First-principles data

Cs2CaS2O8 in R-3m; MACE-MPA-0 (machine-learned potential); elastic constant C44: 13.85 GPa; Poisson's ratio (Hill average): 0.384; longitudinal speed of sound in a polycrystal: 3.404 km/s; transverse speed of sound in a polycrystal: 1.477 km/s; elastic Debye temperature: 194.8 K
ZrNb2C2 in R-3m, no. 166; MACE-MPA-0 (machine-learned potential); elastic constant C44: 88.45 GPa; Poisson's ratio (Hill average): 0.298; longitudinal speed of sound in a polycrystal: 7.342 km/s; transverse speed of sound in a polycrystal: 3.938 km/s; elastic Debye temperature: 547.9 K
Cd2In2O5 in R3m, no. 160; MACE-MPA-0 (machine-learned potential); elastic constant C44: 23.87 GPa; Poisson's ratio (Hill average): 0.396; longitudinal speed of sound in a polycrystal: 4.853 km/s; transverse speed of sound in a polycrystal: 2.016 km/s; elastic Debye temperature: 273.3 K
Cd2Zn2S3Te in R3m, no. 160; MACE-MPA-0 (machine-learned potential); elastic constant C44: 12.92 GPa; Poisson's ratio (Hill average): 0.342; longitudinal speed of sound in a polycrystal: 3.779 km/s; transverse speed of sound in a polycrystal: 1.851 km/s; elastic Debye temperature: 210.9 K
YTlGeBr6 in P312, no. 149; SevenNet-l3i5 (machine-learned potential); elastic constant C44: 4.86 GPa; Poisson's ratio (Hill average): 0.332; longitudinal speed of sound in a polycrystal: 2.103 km/s; transverse speed of sound in a polycrystal: 1.054 km/s; elastic Debye temperature: 104.8 K
MgCuIn in F-43m; DFT-PBEsol; elastic constant C44: 24.89 GPa; Drude plasma energy (mean over directions): 8.021 eV; resistivity times mean free path, ρλ (mean over directions): 8.683 10⁻¹⁶ Ω m²; Poisson's ratio (Hill average): 0.317; longitudinal speed of sound in a polycrystal: 4.203 km/s; transverse speed of sound in a polycrystal: 2.176 km/s
IrPtSi in F-43m, no. 216; DFT (LDA); elastic constant C44: 69.36 GPa; Poisson's ratio (Hill average): 0.335; longitudinal speed of sound in a polycrystal: 5.088 km/s; transverse speed of sound in a polycrystal: 2.536 km/s; elastic Debye temperature: 347.2 K
Sc2N in P-3m1, no. 164; hybrid DFT (HSE06); elastic constant C44: 4.38 GPa
Ti4C2GeSn in P-6m2, no. 187; SevenNet-l3i5 (machine-learned potential); elastic constant C44: 54.23 GPa; Poisson's ratio (Hill average): 0.292; longitudinal speed of sound in a polycrystal: 6.034 km/s; transverse speed of sound in a polycrystal: 3.272 km/s; elastic Debye temperature: 448.4 K
CsAgS in P6_3/mmc, no. 194; PET-OMAD-S (machine-learned potential); elastic constant C44: 15.73 GPa; Poisson's ratio (Hill average): 0.270; longitudinal speed of sound in a polycrystal: 3.368 km/s; transverse speed of sound in a polycrystal: 1.891 km/s; elastic Debye temperature: 206.2 K
Fr2TlInI6 in Fm-3m; PBEsol+D3(BJ)-ATM+SOC; elastic constant C44: 3.61 GPa; Poisson's ratio (Hill average): 0.338; longitudinal speed of sound in a polycrystal: 2.198 km/s; transverse speed of sound in a polycrystal: 1.088 km/s; elastic Debye temperature: 103.4 K
Sc3Ru2Zn in P4/mmm; PET-OMat-S (machine-learned potential); elastic constant C44: 44.58 GPa; Poisson's ratio (Hill average): 0.304; longitudinal speed of sound in a polycrystal: 5.061 km/s; transverse speed of sound in a polycrystal: 2.685 km/s; elastic Debye temperature: 344.2 K